Simulation summary

TASK predicts that the dangling orbital on indium coordinated by two As and one O in the vicinity of the interface that Al2O3 forms with the In-terminated (001) surface of InAs (in the InAs layer, 0.5 Å from its lower cation-terminated (001) boundary with Al2O3 (interface 2)) (remark: one site in one model; one charge is only metastable; a charge may be bound only by the small cell; the same calculation in HSE06 failed its lab check on Si and SiC) has a 0/-1 trap level above the InAs valence band edge of 1.60 eV.
HSE06 gives an In vacancy close to the interface between HfO2 and the In-terminated InAs(001) surface (3.5 Å into the InAs from interface 2, the lower cation-terminated (001) face of InAs against HfO2, at a site bonded to 4 As) (remark: one site in one model; one charge is only metastable; the defect moves or rebonds away from this site; not converged with the cell's size; this method missed its lab check) a +1/-1 trap level above the InAs valence band edge of 0.62 eV, a conduction band minimum of InAs minus the (+1/-1) charge transition level of -0.37 eV, a +1/-1 trap level above the valence band edge of amorphous HfO2 of 2.73 eV and a trap depth below the conduction band of amorphous HfO2, +1/-1 transition of 2.82 eV.